Crystal & Case & Method & Remark & Result \\
\hline
slab model of the monoclinic HfO2 (010) surface (P21/c, free-standing, 6 cation layers) & each surface carrying 2 added HCl per 26 Å² & HSE06 on r²SCAN+rVV10 geometries & not checked against measurements; sensitive to the arrangement of H; the k-mesh can miss a band edge & ionisation energy (mean of both faces) 8.48 eV; electron affinity (mean of both faces) 3.50 eV; computed band gap (counting any surface states) 5.0 eV \\
unsupported 8-cation-layer ZrO2 (101) slab cleaved from the centrosymmetric orthorhombic Pbcn phase & 3 adsorbed H2O per face per 41 Å² surface unit cell, indices based on a 5.0 × 5.6 × 5.2 Å unit cell & r²SCAN+rVV10 & not checked against measurements; the Pbcn crystal isn't quite a minimum; sensitive to the arrangement of H; the k-mesh can miss a band edge & ionisation energy (mean of both faces) 6.53 eV; electron affinity (mean of both faces) 1.69 eV; computed band gap (counting any surface states) 4.8 eV \\
slab model of the monoclinic Hf0.5Zr0.5O2 (110) surface (P21/c, free-standing, 8 cation layers) & alternating Hf and Zr planes, 3 O per surface per 38 Å² cell replaced by 2 F each & r²SCAN+rVV10 & not checked against measurements; the k-mesh can miss a band edge & ionisation energy (face with the higher vacuum level) 9.95 eV; ionisation energy (face with the lower vacuum level) 9.78 eV; electron affinity (face with the higher vacuum level) 5.43 eV; electron affinity (face with the lower vacuum level) 5.26 eV; computed band gap (counting any surface states) 4.5 eV \\